First-principles data

## alpha-Zr (P6_3/mmc, no. 194), isolated I solute atom
r²SCAN results
heat of solution of iodine on the zirconium sublattice: 0.69 eV
Zr-site substitutional solution enthalpy of I at solute saturation: 2.25 eV
misfit volume of substitutional iodine on the zirconium sublattice: -1.6 Å3
Eb(I_Zr–vacancy): 0.59 eV